DFT results

* CrFe2 [P-3m1], (10-10) surface, 3.4 Å film: DFT-PBEsol (remark: doubtful) nearest-neighbor distance averaged over all atoms 2.283 Å, slab thickness d between the centres of the outermost atoms 2.098 Å, shortest interatomic contact 2.233 Å
* Ti₄Ni₄PtGeSi₂ [Pm]: DFT-PBE V/N 14 Å^3/atom
* MgCdZnO₃ (112̄0) surface [P3m1], 5.0 Å thick film: DFT-PBEsol E_surf 1.0 J/m2
* tetragonal rutile tin dioxide (110) surface, 13.5 Å thick film: DFT-PBEsol calculated band gap 0.8 eV [measured: SnO2 (P42/mnm): band gap = 3.7 eV (n-type)]
* wurtzite silicon carbide (101̄0) surface, d_slab = 13.4 Å, hydrogen termination: DFT-r2SCAN ionization potential (IP) 5.1 eV
* SnSb₂Te₄ [R3̄m], two-dimensional (2D) nanosheet, layer count 1: rev-vdW-DF2 CBM depth below vacuum 4.5 eV
* CsCl-type ruthenium monosilicide [Pm3̄m]: DFT (LDA) average DOS within approximately ±0.4 eV of the Fermi level 0.159 states/eV per atom
* β-TiCl3 [P63/mcm], neutral Ti vacancy, 24-atom cell: PBE+D3(BJ) (remark: doubtful) net μ_spin per cell 0.000 μB